Simulation summary

Calculations on dilute-limit Si incorporation in Ti<sub>2</sub>Ag (I4/mmm) with r²SCAN (remark: it replaces Ag) yield an enthalpy of solution at saturation of 1.37 eV and a ΔV on adding the solute of -4.1 Å³ per solute atom.
Calculations on dilute-limit La incorporation in L12 CrPt<sub>3</sub> with r²SCAN (remark: it replaces Cr) yield an enthalpy of solution at saturation of 2.76 eV and a ΔV on adding the solute of 16.7 Å³ per solute atom.
Calculations on dilute-limit Ca incorporation in Er<sub>2</sub>Ni<sub>2</sub>Al (Immm) with r²SCAN (remark: it replaces Er) yield an enthalpy of solution at saturation of 0.43 eV and a ΔV on adding the solute of 2.5 Å³ per solute atom.
Calculations on dilute-limit Al incorporation in Zr<sub>3</sub>RuO (Cmcm) with r²SCAN (remark: it replaces Ru) yield an enthalpy of solution at saturation of 0.25 eV and a ΔV on adding the solute of 2.1 Å³ per solute atom.
Calculations on dilute-limit Ta incorporation in HfMn<sub>6</sub>Ge<sub>6</sub> (P6/mmm) with r²SCAN (remark: it replaces Hf) yield an enthalpy of solution at saturation of 0.57 eV and a ΔV on adding the solute of -2.1 Å³ per solute atom.
With r²SCAN, we obtain for dilute-limit In incorporation in η2-CuAl (remark: it replaces Al) an enthalpy of solution at saturation of 0.35 eV and a ΔV on adding the solute of 6.6 Å³ per solute atom.
With r²SCAN, we obtain for dilute-limit Ti incorporation in LaIrSi (P2<sub>1</sub>3) (remark: it replaces Si) an enthalpy of solution at saturation of 1.22 eV, a ΔV on adding the solute of 8.0 Å³ per solute atom and a μ<sub>solute</sub> of 0.3 Bohr magnetons.
Calculations on dilute-limit Rh incorporation in Ti<sub>6</sub>Si<sub>2</sub>B (P-62m) with r²SCAN (remark: it replaces Si) yield an enthalpy of solution at saturation of 1.05 eV and a ΔV on adding the solute of 1.8 Å³ per solute atom.
With r²SCAN, we obtain for dilute-limit Nb incorporation in dipalladium silicide (P-62m) (remark: it replaces Pd) an enthalpy of solution at saturation of 0.91 eV and a ΔV on adding the solute of 4.4 Å³ per solute atom.
Calculations on a dilute Cu solute in L12 Pt3Ag (Pm-3m) with r²SCAN (remark: it replaces Ag) yield an enthalpy of solution at saturation of 0.02 eV and a ΔV on adding the solute of -4.6 Å³ per solute atom.
Calculations on dilute-limit Sn incorporation in Cr<sub>6</sub>CN<sub>2</sub> (P-31m) with r²SCAN (remark: it replaces Cr) yield an enthalpy of solution at saturation of 3.09 eV and a ΔV on adding the solute of 10.4 Å³ per solute atom.
With r²SCAN, we obtain for dilute-limit Al incorporation in CaGa<sub>4</sub> (C2/m) (remark: it replaces Ga) an enthalpy of solution at saturation of 0.05 eV and a ΔV on adding the solute of 0.2 Å³ per solute atom.
With r²SCAN, we obtain for dilute-limit Y incorporation in C54 titanium digermanide (Fddd) (remark: it replaces Ti) an enthalpy of solution at saturation of 1.53 eV and a ΔV on adding the solute of 16.0 Å³ per solute atom.
With r²SCAN, we obtain for dilute-limit Sn incorporation in Zr<sub>5</sub>Sb<sub>3</sub>S (P6<sub>3</sub>/mcm) (remark: it replaces Sb) an enthalpy of solution at saturation of -0.03 eV and a ΔV on adding the solute of 0.5 Å³ per solute atom.
Calculations on dilute-limit Al incorporation in 1T-hafnium(IV) telluride with r2SCAN+rVV10 (remark: it replaces Hf) yield an enthalpy of solution at saturation of 0.52 eV and a ΔV on adding the solute of -1.5 Å³ per solute atom.
With r²SCAN, we obtain for a dilute Mn solute in ScAg2Al (Fm-3m) (remark: it replaces Ag) an enthalpy of solution at saturation of 0.54 eV, a ΔV on adding the solute of -1.3 Å³ per solute atom and a μ<sub>solute</sub> of 4.0 Bohr magnetons.
With r²SCAN, we obtain for dilute-limit Sb incorporation in Cr<sub>3</sub>B<sub>4</sub> (Immm) (remark: it replaces Cr) an enthalpy of solution at saturation of 5.00 eV and a ΔV on adding the solute of 10.8 Å³ per solute atom.
With r²SCAN, we obtain for the dilute point defect Mg<sub>Mo</sub> in molybdenum monoboride (I4<sub>1</sub>/amd) an enthalpy of solution at saturation of 0.42 eV and a ΔV on adding the solute of 0.7 Å³ per solute atom.
Calculations on a dilute Mg solute in Ca2RhCu3 (R-3m) with r²SCAN (remark: it replaces Ca) yield an enthalpy of solution at saturation of 0.06 eV and a ΔV on adding the solute of -7.3 Å³ per solute atom.
With r²SCAN, we obtain for dilute-limit Ge incorporation in L10 iron palladium (P4/mmm) (remark: it replaces Fe) an enthalpy of solution at saturation of 0.50 eV and a ΔV on adding the solute of 2.4 Å³ per solute atom.
With r²SCAN, we obtain for dilute-limit Al incorporation in Zr<sub>2</sub>InN MAX phase (remark: it replaces In) an enthalpy of solution at saturation of 0.31 eV and a ΔV on adding the solute of -3.7 Å³ per solute atom.
With r2SCAN+rVV10, we obtain for a dilute Si solute in La3TiBi5 (P63/mcm) (remark: it replaces Bi) an enthalpy of solution at saturation of 1.64 eV and a ΔV on adding the solute of -7.8 Å³ per solute atom.
Calculations on the dilute point defect O<sub>C</sub> in V<sub>2</sub>GaC (P6<sub>3</sub>/mmc) with r²SCAN yield an enthalpy of solution at saturation of 0.97 eV and a ΔV on adding the solute of -0.9 Å³ per solute atom.
Calculations on dilute-limit Co incorporation in Zr<sub>6</sub>RhTe<sub>2</sub> (P-62m) with r²SCAN (remark: it replaces Rh) yield an enthalpy of solution at saturation of 0.02 eV and a ΔV on adding the solute of -5.1 Å³ per solute atom.
Calculations on dilute-limit Te incorporation in half-Heusler ZrNiBi with r²SCAN (remark: it replaces Bi) yield an enthalpy of solution at saturation of 0.67 eV and a ΔV on adding the solute of 3.9 Å³ per solute atom.
With r²SCAN, we obtain for dilute-limit As incorporation in zirconium digermanide (Cmcm) (remark: it replaces Ge) an enthalpy of solution at saturation of 0.73 eV and a ΔV on adding the solute of 1.9 Å³ per solute atom.
With r²SCAN, we obtain for the dilute point defect O<sub>B</sub> in Mn<sub>3</sub>B<sub>4</sub> (Immm) an enthalpy of solution at saturation of 5.55 eV and a ΔV on adding the solute of 4.2 Å³ per solute atom.
With r²SCAN, we obtain for dilute-limit Si incorporation in Cu<sub>3</sub>SbSe<sub>4</sub> (I-42m) (remark: it replaces Sb) an enthalpy of solution at saturation of 0.01 eV and a ΔV on adding the solute of -18.8 Å³ per solute atom.
With r²SCAN, we obtain for dilute-limit As incorporation in β-zirconium monosilicide (remark: it replaces Si) an enthalpy of solution at saturation of 1.04 eV and a ΔV on adding the solute of 1.6 Å³ per solute atom.
With r²SCAN, we obtain for the dilute point defect O<sub>N</sub> in Hf<sub>3</sub>Zn<sub>3</sub>N (Fd-3m) an enthalpy of solution at saturation of 0.38 eV and a ΔV on adding the solute of 0.5 Å³ per solute atom.
With r²SCAN, we obtain for a dilute O solute on B's site in hP12-WB2 (P63/mmc) an enthalpy of solution at saturation of 4.67 eV and a ΔV on adding the solute of 5.6 Å³ per solute atom.
With r2SCAN+rVV10, we obtain for dilute-limit Cu incorporation in In<sub>3</sub>Te<sub>4</sub> (R-3m) (remark: it replaces In) an enthalpy of solution at saturation of 0.77 eV and a ΔV on adding the solute of -2.2 Å³ per solute atom.